Q: What does DFT (r2SCAN) give for WAs2 in Cmc21?
A: The heat of formation is -0.02 eV/atom.

Task: estimate the SevenNet-l3i5 (machine-learned potential) result for Cs2CaClI3 in Immm.
Answer: heat of formation -1.85 eV/atom